compound & space group & theory & remark & alloy formation enthalpy from the P6322 parent compounds BaAl$_2$O$_4$ and BaIn$_2$O$_4$ [meV per atom] \\
\hline
InAlBaO$_4$ & No. 173 & MACE-MPA-0 (machine-learned potential) & doubtful: the cell and its end members may not have kept one structure & -1.742 \\